* LaMg3Ir2 in C2/m: r2SCAN incompressibility 78 GPa
* VCoRhIr in Pmmm: r2SCAN incompressibility 260 GPa